Simulation summary

We ran PET-OMat-S (machine-learned potential) on ordered PdPtGe0.5Si0.5 (P-6m2, #187) and found that its formation energy per atom is -0.36 eV per atom.
When TaNbC2 (P-6) is calculated with LDA (remark: doubtful: it includes the strain energy of another functional's geometry), the formation energy per atom is -0.15 eV per atom.
When MnFeCo (Fmm2) is calculated with RPBE (remark: doubtful: it includes the strain energy of another functional's geometry), the formation energy per atom is 0.10 eV per atom.
We ran PET-OMat-S (machine-learned potential) on ordered Mg0.25Cd0.5Zn0.25Se (P1, #1) and found that its formation energy per atom is -0.79 eV per atom.
When tellurium dichloride (P4_2/mnm, #136) is calculated with r2SCAN+D3(BJ), the formation energy per atom is -0.37 eV per atom.
When As1 Ga3 P2 (P3m1, #156) is calculated with PET-OMat-S (machine-learned potential), the formation energy per atom is -0.38 eV per atom.
When ordered TiMo0.5W0.5Si4 (C222, #21) is calculated with PBE, the formation energy per atom is -0.46 eV per atom.
We ran r2SCAN on N2 O3 Zr3 (Cmc2_1, #36) and found that its formation energy per atom is -2.90 eV per atom.
We ran WC on Nb2 O5 Rb1 (Cmmm, #65) (remark: doubtful: it includes the strain energy of another functional's geometry) and found that its formation energy per atom is -2.64 eV per atom.
When barium iron tantalate (Fm-3m, #225) is calculated with PBE, the formation energy per atom is -2.59 eV per atom.
We ran rev-vdW-DF2 on Nb1 Pt3 S1 Se7 (P3m1, #156) and found that its formation energy per atom is -0.50 eV per atom.
When MgTiO3 (R3m) is calculated with MACE-MPA-0 (machine-learned potential), the formation energy per atom is -2.79 eV per atom. In the lab, MgTiO3 (R-3) shows a formation enthalpy of -1576.2 kJ/mol.